Relaxed structures from a DFT study of the reaction CH3* + H* → CH4(g) (recombinative desorption) at the two atoms of one dimer (Ge-CH3 and Sn-H) on otherwise clean Ge(001)-2×1

They can include metastable forms and reference structures, such as a clean host or a free molecule. Learned potentials proposed many of the starting structures, and made any amorphous part.

A slab (CGe111H36Sn), relaxed in r2SCAN+rVV10 with the first 64 atoms held:
149
Lattice="16.001 0 0 0 16.001 0 0 0 25" pbc="T T F"
H 2 0.829 6
H 6 0.829 6
H 10.001 0.829 6
H 14.001 0.829 6
H 2 3.171 6
H 6 3.171 6
H 10.001 3.171 6
H 14.001 3.171 6
H 2 4.829 6
H 6 4.829 6
H 10.001 4.829 6
H 14.001 4.829 6
H 2 7.171 6
H 6 7.171 6
H 10.001 7.171 6
H 14.001 7.171 6
H 2 8.83 6
H 6 8.83 6
H 10.001 8.83 6
H 14.001 8.83 6
H 2 11.172 6
H 6 11.172 6
H 10.001 11.172 6
H 14.001 11.172 6
H 2 12.83 6
H 6 12.83 6
H 10.001 12.83 6
H 14.001 12.83 6
H 2 15.172 6
H 6 15.172 6
H 10.001 15.172 6
H 14.001 15.172 6
Ge 2 2 7
Ge 6 2 7
Ge 10.001 2 7
Ge 14.001 2 7
Ge 2 6 7
Ge 6 6 7
Ge 10.001 6 7
Ge 14.001 6 7
Ge 2 10.001 7
Ge 6 10.001 7
Ge 10.001 10.001 7
Ge 14.001 10.001 7
Ge 2 14.001 7
Ge 6 14.001 7
Ge 10.001 14.001 7
Ge 14.001 14.001 7
Ge 0 2 8.414
Ge 4 2 8.414
Ge 8.001 2 8.414
Ge 12.001 2 8.414
Ge 0 6 8.414
Ge 4 6 8.414
Ge 8.001 6 8.414
Ge 12.001 6 8.414
Ge 0 10.001 8.414
Ge 4 10.001 8.414
Ge 8.001 10.001 8.414
Ge 12.001 10.001 8.414
Ge 0 14.001 8.414
Ge 4 14.001 8.414
Ge 8.001 14.001 8.414
Ge 12.001 14.001 8.414
Ge 4.013 0 9.825
Ge 7.937 0 9.823
Ge 12.011 0 9.826
Ge 15.938 0 9.822
Ge 4.057 3.998 9.819
Ge 7.987 3.998 9.82
Ge 12.056 4 9.826
Ge 15.985 3.999 9.822
Ge 4.014 8 9.825
Ge 7.958 8.001 9.829
Ge 12.021 8 9.825
Ge 15.933 8.001 9.829
Ge 4.057 12.003 9.819
Ge 7.988 12.003 9.821
Ge 12.056 12.001 9.827
Ge 15.986 12.003 9.822
Ge 1.967 0.001 11.144
Ge 9.963 0 11.149
Ge 2.029 4.001 11.143
Ge 1.968 8.001 11.145
Ge 2.029 12.002 11.143
Ge 10.022 4.013 11.15
Ge 9.989 8.001 11.161
Ge 10.022 11.99 11.152
Ge 5.971 -0.001 11.329
Ge 13.973 0 11.326
Ge 6.026 3.99 11.315
Ge 14.031 4 11.324
Ge 5.982 8 11.32
Ge 13.968 8 11.346
Ge 6.026 12.009 11.315
Ge 14.031 12 11.325
Ge 1.999 2.002 12.532
Ge 10.002 2.006 12.531
Ge 2.001 6 12.535
Ge 10.048 5.999 12.543
Ge 2.002 10.003 12.532
Ge 10.047 10.003 12.542
Ge 2 14.001 12.534
Ge 10.001 13.997 12.535
Ge 5.999 2 12.79
Ge 14.003 1.999 12.785
Ge 5.989 5.99 12.766
Ge 13.993 5.983 12.798
Ge 5.988 10.01 12.767
Ge 13.993 10.017 12.799
Ge 5.999 13.999 12.788
Ge 14.004 14.002 12.784
Ge 0.087 1.87 14.128
Ge 8.087 1.859 14.129
Ge 3.912 2.129 14.126
Ge 11.917 2.11 14.121
Ge 11.913 5.829 14.13
Ge 3.917 5.867 14.128
Ge 8.088 6.03 14.074
Ge 0.085 6.124 14.123
Ge 0.086 9.873 14.123
Ge 8.088 9.967 14.074
Ge 3.915 10.134 14.127
Ge 11.911 10.171 14.129
Ge 3.914 13.872 14.128
Ge 11.92 13.891 14.124
Ge 0.087 14.127 14.128
Ge 8.085 14.138 14.131
Ge 3.013 0 14.914
Ge 11.01 -0.001 14.9
Ge 9.04 3.949 14.935
Ge 0.988 3.999 14.916
Ge 3.018 8 14.908
Ge 0.988 11.998 14.917
Ge 9.039 12.048 14.935
Ge 8.679 7.999 15.422
Sn 11.354 8 15.492
Ge 8.623 -0.001 15.743
Ge 3.381 3.997 15.742
Ge 11.425 3.964 15.739
Ge 0.628 7.998 15.731
Ge 3.381 12.003 15.743
Ge 11.425 12.035 15.738
Ge 0.623 15.999 15.739
H 6.644 8.003 16.959
C 7.719 8 17.14
H 11.873 8.003 17.135
H 7.989 7.11 17.708
H 7.993 8.889 17.708

A slab (CGe111H36Sn), relaxed in r2SCAN+rVV10 with the first 64 atoms held:
149
Lattice="16.001 0 0 0 16.001 0 0 0 25" pbc="T T F"
H 2 0.829 6
H 6 0.829 6
H 10.001 0.829 6
H 14.001 0.829 6
H 2 3.171 6
H 6 3.171 6
H 10.001 3.171 6
H 14.001 3.171 6
H 2 4.829 6
H 6 4.829 6
H 10.001 4.829 6
H 14.001 4.829 6
H 2 7.171 6
H 6 7.171 6
H 10.001 7.171 6
H 14.001 7.171 6
H 2 8.83 6
H 6 8.83 6
H 10.001 8.83 6
H 14.001 8.83 6
H 2 11.172 6
H 6 11.172 6
H 10.001 11.172 6
H 14.001 11.172 6
H 2 12.83 6
H 6 12.83 6
H 10.001 12.83 6
H 14.001 12.83 6
H 2 15.172 6
H 6 15.172 6
H 10.001 15.172 6
H 14.001 15.172 6
Ge 2 2 7
Ge 6 2 7
Ge 10.001 2 7
Ge 14.001 2 7
Ge 2 6 7
Ge 6 6 7
Ge 10.001 6 7
Ge 14.001 6 7
Ge 2 10.001 7
Ge 6 10.001 7
Ge 10.001 10.001 7
Ge 14.001 10.001 7
Ge 2 14.001 7
Ge 6 14.001 7
Ge 10.001 14.001 7
Ge 14.001 14.001 7
Ge 0 2 8.414
Ge 4 2 8.414
Ge 8.001 2 8.414
Ge 12.001 2 8.414
Ge 0 6 8.414
Ge 4 6 8.414
Ge 8.001 6 8.414
Ge 12.001 6 8.414
Ge 0 10.001 8.414
Ge 4 10.001 8.414
Ge 8.001 10.001 8.414
Ge 12.001 10.001 8.414
Ge 0 14.001 8.414
Ge 4 14.001 8.414
Ge 8.001 14.001 8.414
Ge 12.001 14.001 8.414
Ge 4.066 0 9.823
Ge 7.991 0 9.826
Ge 12.066 0 9.824
Ge 15.99 0 9.825
Ge 4.016 3.999 9.823
Ge 7.943 3.999 9.826
Ge 12.008 3.998 9.824
Ge 15.943 3.997 9.818
Ge 4.065 8 9.824
Ge 7.981 8.001 9.824
Ge 12.048 8 9.823
Ge 15.985 8.001 9.828
Ge 4.016 12.002 9.823
Ge 7.943 12.002 9.826
Ge 12.009 12.002 9.824
Ge 15.943 12.004 9.819
Ge 2.035 0.001 11.143
Ge 10.038 -0.001 11.15
Ge 1.97 4 11.142
Ge 2.032 8.002 11.144
Ge 10.021 8 11.149
Ge 1.97 12.002 11.142
Ge 9.971 4.013 11.158
Ge 9.973 11.984 11.157
Ge 6.032 0 11.33
Ge 14.032 0 11.33
Ge 5.971 4.003 11.326
Ge 13.974 3.989 11.313
Ge 6.027 8.001 11.335
Ge 14.016 8.001 11.324
Ge 5.971 11.999 11.326
Ge 13.974 12.013 11.313
Ge 2 2.001 12.533
Ge 9.996 2.002 12.542
Ge 2 5.999 12.531
Ge 9.96 6.01 12.537
Ge 2.001 10.003 12.534
Ge 9.96 9.99 12.538
Ge 2 14.001 12.532
Ge 9.995 13.994 12.538
Ge 5.996 2.002 12.785
Ge 14.002 1.999 12.791
Ge 6.013 5.992 12.793
Ge 14.02 5.986 12.767
Ge 6.013 10.01 12.791
Ge 14.02 10.015 12.766
Ge 5.997 14 12.787
Ge 14.001 14.002 12.793
Ge 11.919 1.834 14.138
Ge 3.913 1.873 14.128
Ge 0.088 2.128 14.129
Ge 8.075 2.128 14.135
Ge 0.089 5.864 14.128
Ge 8.099 5.919 14.125
Ge 11.92 5.965 14.067
Ge 3.919 6.129 14.119
Ge 3.921 9.874 14.12
Ge 11.92 10.04 14.068
Ge 0.088 10.134 14.129
Ge 8.098 10.085 14.125
Ge 0.088 13.87 14.128
Ge 8.079 13.876 14.131
Ge 3.912 14.129 14.127
Ge 11.916 14.171 14.136
Ge 8.98 0.002 14.926
Ge 10.953 3.911 14.92
Ge 3.015 4.004 14.913
Ge 0.98 7.999 14.909
Ge 3.017 11.998 14.916
Ge 10.952 12.094 14.92
Ge 0.989 15.999 14.913
Ge 8.487 8.002 15.374
Sn 11.157 8.003 15.544
Ge 3.378 0.001 15.74
Ge 0.624 3.996 15.745
Ge 8.575 4.017 15.727
Ge 3.371 8.001 15.727
Ge 0.624 12.002 15.745
Ge 8.574 11.988 15.728
Ge 11.374 0.001 15.759
H 6.555 7.99 17.021
H 11.879 8.002 17.109
C 7.639 8.002 17.15
H 7.942 7.117 17.708
H 7.925 8.898 17.699
